the dissociation of adsorbed IrH(CO)4 into adsorbed Ir(CO)4 and H on O-precovered Ir(111) (7.8 O atoms per nm²) (slab area 1.03 × 10⁻¹⁴ cm² per cell) was studied in optB88-vdW//rev-vdW-DF2 (remark: the same calculation in rev-vdW-DF2 missed its lab check on clean surfaces' barriers; the layer rearranges into a higher form than its reference, and a lower one may exist), where its energy of the transition state relative to the gas-phase reactant equals -0.96 eV.
the dissociation of adsorbed N2H4 into adsorbed NH2NH and H on F-precovered Ru(0001) (11.8 F atoms per nm²) (slab area 1.02 × 10⁻¹⁴ cm² per cell) was studied in RPBE//rev-vdW-DF2 (remark: the barrier may be too high, as the path starts above the reactants' lowest state; any barrier to entering the layer is left out), where its energy of the transition state relative to the gas-phase reactant equals 0.56 eV.
Within optB88-vdW//rev-vdW-DF2, the dissociation of adsorbed CH3OH into adsorbed CH3O and H on I-precovered Mo(321) (6.3 I atoms per nm²) (slab area 1.11 × 10⁻¹⁴ cm² per cell) (remark: the same calculation in rev-vdW-DF2 missed its lab check on clean surfaces' barriers; the layer rearranges into a higher form than its reference, and a lower one may exist; any barrier to entering the layer is left out) is found to have an energy of the transition state relative to the gas-phase reactant of -0.25 eV.
Within rev-vdW-DF2, the reaction AlCpCl2* → AlCl2* + (Cp)* on Al-terminated NiAl(100) (remark: this method missed its lab check) is found to have an energy of the transition state relative to the gas-phase reactant of -3.16 eV.
Within rev-vdW-DF2, the reaction SiH3Cl* → SiH2Cl* + H* on Si-terminated tetragonal WSi2(112) precovered with 18.5 W per nm² (1.24 nm² cell) (remark: this method missed its lab check on clean surfaces' barriers; the surface itself rearranges; the layer rearranges into a higher form than its reference, and a lower one may exist; the layer is metastable; only an estimate, as no saddle converged; a reactant or product has no intact minimum) is found to have an energy of the transition state relative to the gas-phase reactant of -2.59 eV.
Within RPBE//rev-vdW-DF2, the splitting of surface-bound AlH(CH3)2 into adsorbed Al(CH3)2 and one hydrogen adatom on the aluminum-terminated (110) face of Al3Ti precovered with 6.4 iodine atoms per square nanometer (slab area 1.4 × 10⁻¹⁴ cm² per cell) (remark: the layer has a lower arrangement that the search missed; the barrier may be far too high, as the path may not begin at the reactant's lowest pose; counts from the reactant's rearranged layer; the top may be too high, as its layer is in a higher form than the reactant's; any barrier to entering the layer is left out) is found to have an energy of the transition state relative to the gas-phase reactant of 0.55 eV.
Within RPBE//rev-vdW-DF2, SiH3N(CH3)2(ads) → SiH2N(CH3)2(ads) + H(ads) on Si-terminated IrSi(011), axes b < a < c, at an Cl precoverage of 7.6 nm⁻² (slab area 1.57 × 10⁻¹⁴ cm² per cell) (remark: the layer rearranges into a higher form than its reference, and a lower one may exist; any barrier to entering the layer is left out) is found to have an energy of the transition state relative to the gas-phase reactant of 2.20 eV.
Within RPBE//rev-vdW-DF2, the reaction N2H4* → 2 NH2* on Rh(211) precovered with 1.7 hfac per nm² (1.78 nm² cell, hfac: hexafluoroacetylacetonate) (remark: the layer has a lower arrangement that the search missed; the search may have missed a lower arrangement of the layer; any barrier to entering the layer is left out) is found to have an energy of the transition state relative to the gas-phase reactant of -0.97 eV.
C2H2* → 2 CH* on mixed Al/Co-terminated CoAl(110) with 4.4 AlCl/nm² preadsorbed (slab area 0.91 × 10⁻¹⁴ cm² per cell) was studied in rev-vdW-DF2 (remark: this method missed its lab check on clean surfaces' barriers; the barrier may be too high, as the path starts above the reactants' lowest state; any barrier to entering the layer is left out), where its energy of the transition state relative to the gas-phase reactant equals -1.31 eV.
Within rev-vdW-DF2, the reaction SiH3N(CH3)2* → SiH2N(CH3)2* + H* on Si-terminated tetragonal MoSi2(112) precovered with 6.5 Br per nm² (1.24 nm² cell) (remark: this method missed its lab check on clean surfaces' barriers; the layer has a lower arrangement that the search missed; the surface itself rearranges) is found to have an energy of the transition state relative to the gas-phase reactant of 0.59 eV and an energy of the transition state less that on the clean surface, both relative to the gas of 1.46 eV.
Within rev-vdW-DF2, the reaction NbCl5* → NbCl4* + Cl* on Si-terminated NbSi2(10-12) precovered with 16.9 Nb per nm² (1.53 nm² cell) (remark: this method missed its lab check on clean surfaces' barriers; the surface itself rearranges; counts from the reactant's rearranged layer; the top may be too high, as its layer is in a higher form than the reactant's; the layer is metastable; only an estimate, as no saddle converged) is found to have an energy of the transition state relative to the gas-phase reactant of -6.75 eV.